{"formula": "Mn2NbTa", "sg": "P4/mmm", "xc": "DFT-r2SCAN", "absorption cross section per unit volume of a small sphere in water from 400 to 700 nm [μm²/μm³]": 6.8, "absorption cross section per unit volume of a small sphere in water from 700 to 1350 nm [μm²/μm³]": 2.0}
{"formula": "Bi2Au5", "sg": "C2/m", "xc": "DFT-r2SCAN", "NN Au–Au separation [angstrom]": 2.77, "nearest-neighbour Au–Bi distance [angstrom]": 2.93}